Simulation summary

Q: What does r²SCAN-D4//ωB97X-D3(BJ) give for the gas-phase dissociative electron attachment e⁻ + nBuOH → nBu⁻ + OH (parent molecule: 1-butanol) (remark: not checked against measurements)?
A: The thermochemical threshold energy at 0 K is 3.87 eV.

Task: estimate the ωB97M-V//ωB97X-D3(BJ) result for the gas-phase dissociative electron attachment e⁻ + SnH3(NEt2) → SnH3⁻ + NEt2 (remark: not checked against measurements).
Answer: thermochemical threshold energy at 0 K 0.64 eV

Task: estimate the B2GP-PLYP-D3(BJ)//ωB97X-D3(BJ) result for the gas-phase ion-pair formation e⁻ + SiMe2I2 → SiMeI2⁺ + CH3⁻ + e⁻ (remark: not checked against measurements).
Answer: thermochemical threshold energy at 0 K 10.64 eV

Q: What does r²SCAN-D4//ωB97X-D3(BJ) give for the gas-phase dissociative electron attachment e⁻ + MgCl(OH) → Mg(OH)⁻ + Cl (remark: not checked against measurements)?
A: The thermochemical threshold energy at 0 K is 3.73 eV.

Q: What does PBE0-D3(BJ)//ωB97X-D3(BJ) give for the gas-phase dissociative ionization e⁻ + Te(OH)(OMe) → Te(OMe) + OH⁺ + 2 e⁻ (remark: not checked against measurements)?
A: The thermochemical threshold energy at 0 K is 15.72 eV.

Q: What does PBE0-D3(BJ)//ωB97X-D3(BJ) give for the gas-phase dissociative ionization e⁻ + GeMe(NH2)2 → Ge(NH2)2⁺ + CH3 + 2 e⁻ (remark: not checked against measurements)?
A: The thermochemical threshold energy at 0 K is 9.64 eV.

Q: What does CCSD(T)//ωB97X-D3(BJ) give for the gas-phase dissociative ionization e⁻ + NbFCl2 → NbFCl⁺ + Cl + 2 e⁻ (remark: not checked against measurements)?
A: The thermochemical threshold energy at 0 K is 12.53 eV.

Q: What does PBE0-D3(BJ)//ωB97X-D3(BJ) give for dissociative electron ionisation of an isolated SiF2Br2 molecule giving neutral SiFBr2, F⁺ and 2 outgoing electrons (remark: not checked against measurements)?
A: The thermochemical threshold energy at 0 K is 23.77 eV.

Task: estimate the r²SCAN-D4//ωB97X-D3(BJ) result for the gas-phase ion-pair formation e⁻ + CF3COMe → CF3C(O)CH2⁺ (rearranged) + H⁻ + e⁻ (parent molecule: 1,1,1-trifluoroacetone) (remark: not checked against measurements).
Answer: thermochemical threshold energy at 0 K 12.92 eV

Task: estimate the B2GP-PLYP-D3(BJ)//ωB97X-D3(BJ) result for the gas-phase EI fragmentation pathway SiCl(OH) + e⁻ → [SiCl]⁺ + OH + 2e⁻ (remark: not checked against measurements).
Answer: thermochemical threshold energy at 0 K 12.54 eV

Q: What does PBE0-D3(BJ)//ωB97X-D3(BJ) give for the gas-phase dissociative electron attachment e⁻ + IrCp(PF3) → IrCp + PF3⁻ (remark: not checked against measurements; a ground state's spin is unsure)?
A: The thermochemical threshold energy at 0 K is 3.15 eV.

Q: What does PBE0-D3(BJ)//ωB97X-D3(BJ) give for the gas-phase ion-pair formation e⁻ + Si(NMe2)2(OH) → Si(NMe2)(OH)⁺ + NMe2⁻ + e⁻ (remark: not checked against measurements)?
A: The thermochemical threshold energy at 0 K is 9.62 eV.

Task: estimate the CCSD(T)//ωB97X-D3(BJ) result for the gas-phase ion-pair formation e⁻ + WO2Me → WO2⁻ + CH3⁺ + e⁻ (remark: not checked against measurements; some of this molecule's thresholds have a large triples correction; spin-contaminated).
Answer: thermochemical threshold energy at 0 K 11.01 eV

Q: What does PBE0-D3(BJ)//ωB97X-D3(BJ) give for the gas-phase dissociative electron attachment e⁻ + Ni(OMe)2 → Ni(OMe) + OCH3⁻ (remark: not checked against measurements)?
A: The thermochemical threshold energy at 0 K is 2.22 eV.

Q: What does r²SCAN-D4//ωB97X-D3(BJ) give for dissociative electron attachment to gas-phase PClBr2 yielding Br⁻ and PClBr (remark: not checked against measurements)?
A: The thermochemical threshold energy at 0 K is -0.73 eV.

Task: estimate the B2GP-PLYP-D3(BJ)//ωB97X-D3(BJ) result for the gas-phase dissociative electron attachment e⁻ + MoCp(CO)2(NO) → MoCp(CO)2⁻ + NO (remark: not checked against measurements).
Answer: thermochemical threshold energy at 0 K 2.15 eV

Q: What does CCSD(T)//ωB97X-D3(BJ) give for the gas-phase dissociative ionization e⁻ + Ti(OMe)2 → Ti(OMe) + OCH3⁺ (rearranged) + 2 e⁻ (remark: not checked against measurements; a ground state's spin is unsure)?
A: The thermochemical threshold energy at 0 K is 12.41 eV.

Q: What does r²SCAN-D4//ωB97X-D3(BJ) give for the gas-phase dissociative ionization e⁻ + TiF(NMe2) → Ti(NMe2) + F⁺ + 2 e⁻ (remark: not checked against measurements; a ground state's spin is unsure)?
A: The thermochemical threshold energy at 0 K is 24.10 eV.

Task: estimate the ωB97M-V//ωB97X-D3(BJ) result for dissociative electron attachment to gas-phase COBr2 yielding CBr2⁻ + O (remark: not checked against measurements).
Answer: thermochemical threshold energy at 0 K 5.42 eV

Task: estimate the r²SCAN-D4//ωB97X-D3(BJ) result for the gas-phase dissociative ionization e⁻ + InH2(NHMe) → InH2⁺ + NHMe + 2 e⁻ (remark: not checked against measurements).
Answer: thermochemical threshold energy at 0 K 9.52 eV

Task: estimate the ωB97M-V//ωB97X-D3(BJ) result for the gas-phase dissociative ionization e⁻ + AlMe2(SiH3) → AlMe(SiH3) + CH3⁺ + 2 e⁻ (remark: not checked against measurements).
Answer: thermochemical threshold energy at 0 K 13.26 eV

Task: estimate the PBE0-D3(BJ)//ωB97X-D3(BJ) result for the gas-phase dissociative electron attachment e⁻ + Bi(vinyl)2 → Bi(vinyl) + C2H3⁻ (remark: not checked against measurements).
Answer: thermochemical threshold energy at 0 K 1.67 eV

Q: What does PBE0-D3(BJ)//ωB97X-D3(BJ) give for dissociative electron attachment to gas-phase WOCl2 yielding O⁻ and WCl2 (remark: not checked against measurements; a ground state's spin is unsure)?
A: The thermochemical threshold energy at 0 K is 6.12 eV.

Task: estimate the PBE0-D3(BJ)//ωB97X-D3(BJ) result for the gas-phase dissociative electron attachment e⁻ + Si(nBu)Cl2 → SiCl2⁻ + nBu (remark: not checked against measurements).
Answer: thermochemical threshold energy at 0 K 0.75 eV

Q: What does r²SCAN-D4//ωB97X-D3(BJ) give for dissociative electron attachment to gas-phase RhHCl2 yielding RhCl2⁻ + H (remark: not checked against measurements; a ground state's spin is unsure)?
A: The thermochemical threshold energy at 0 K is -0.62 eV.

Q: What does B2GP-PLYP-D3(BJ)//ωB97X-D3(BJ) give for the gas-phase dissociative electron attachment e⁻ + IrCp(C2Me2)(CO) → Ir(C2Me2)(CO)⁻ + Cp (C2Me2: 2-butyne) (remark: not checked against measurements)?
A: The thermochemical threshold energy at 0 K is 2.16 eV.

Task: estimate the CCSD(T)//ωB97X-D3(BJ) result for the gas-phase dissociative electron attachment e⁻ + SnHEt2 → SnEt2⁻ + H (remark: not checked against measurements).
Answer: thermochemical threshold energy at 0 K 1.11 eV

Task: estimate the PBE0-D3(BJ)//ωB97X-D3(BJ) result for dissociative electron attachment to gas-phase C2H3Cl yielding H⁻ and CH2CCl (parent molecule: chloroethylene) (remark: not checked against measurements).
Answer: thermochemical threshold energy at 0 K 3.86 eV

Q: What does r²SCAN-D4//ωB97X-D3(BJ) give for the polar dissociation of an isolated MoO2Cl2 molecule to MoOCl2⁺ and O⁻ by electron impact (remark: not checked against measurements)?
A: The thermochemical threshold energy at 0 K is 13.88 eV.

Q: What does PBE0-D3(BJ)//ωB97X-D3(BJ) give for the gas-phase dissociative electron attachment e⁻ + CH2FCF2 → CH2=CF2 + F⁻ (parent molecule: 1,1,2-trifluoroethyl radical) (remark: not checked against measurements)?
A: The thermochemical threshold energy at 0 K is -1.15 eV.

Task: estimate the r²SCAN-D4//ωB97X-D3(BJ) result for the gas-phase dissociative ionization e⁻ + Mo(acac)2 → Mo(acac) + acac⁺ (rearranged) + 2 e⁻ (acac: acetylacetonato) (remark: not checked against measurements; a ground state's spin is unsure).
Answer: thermochemical threshold energy at 0 K 13.85 eV

Q: What does r²SCAN-D4//ωB97X-D3(BJ) give for the gas-phase dissociative electron attachment e⁻ + HfF2(NH3) → HfF(NH3)⁻ + F (remark: not checked against measurements; the spin-orbit correction may lower a closed shell slightly too much; a ground state's spin is unsure)?
A: The thermochemical threshold energy at 0 K is 6.62 eV.